At the r²SCAN level, BeHgS2 (space group Pna21, #33) shows a formation energy of -0.69 eV per atom.
At the r²SCAN level, Ba(BrO3)2·H2O (space group C2/c, #15) (remark: without LO-TO splitting) shows a highest zone-center phonon of 3654 cm⁻¹.